r2SCAN+rVV10 on rev-vdW-DF2 geometries run on pristine (-111) facet of monoclinic-phase HfO2, ordered monolayer of the thiol C11H22S (R-SH → RS* + H*, R = undec-10-enyl, H* on a surface anion), coverage 2.29 molecules nm⁻², 1 per surface cell (remark: this kind of calculation missed its lab check; such changes were mostly too negative) finished: change in work function on coating (the step in the vacuum level, with no band bending) = -0.71 eV
r2SCAN+rVV10 on rev-vdW-DF2 geometries run on bare (101)-oriented anatase TiO2 substrate, ordered monolayer of the sulfonic acid C12H26O3S (R-SO3H → RSO3* + H*, R = dodecyl, H* on a surface anion), coverage 2.58 molecules nm⁻², 1 per surface cell (remark: this kind of calculation missed its lab check; such changes were mostly too negative) finished: change in work function on coating (the step in the vacuum level, with no band bending) = -0.10 eV
optB88-vdW on rev-vdW-DF2 geometries run on bare Cu(111), ordered monolayer of the phosphonic acid C6H2F5O3P (R-PO(OH)2 → RPO3H* + ½ H2, R = pentafluorophenyl), 2.6 molecules per nm², 1 per cell (remark: this kind of calculation missed its lab check; such changes were mostly too negative; noisy by about 0.05 eV) finished: change in work function on coating = -0.08 eV
optB88-vdW on rev-vdW-DF2 geometries run on bare Au(111) substrate, ordered monolayer of the thiol C8H18S (R-SH → RS* + ½ H2, R = octyl), coverage 4.58 molecules nm⁻², 1 per surface cell (remark: this kind of calculation missed its lab check; without the metal adatoms that real thiolates bind; such changes were mostly too negative; noisy by about 0.05 eV; without the herringbone reconstruction) finished: change in work function on coating = -1.40 eV